First-principles data

compound; symmetry; theory; result
Ag2 Au1 Ga1; Pnma; r2SCAN; "average Bader charge of Ag 0.04 e; average Bader charge of Au -0.61 e; average Bader charge of Ga 0.53 e"
Hf2PtAs; P21/m; r2SCAN; "average Bader charge of Hf 1.72 e; average Bader charge of Pt -2.09 e; average Bader charge of As -1.36 e"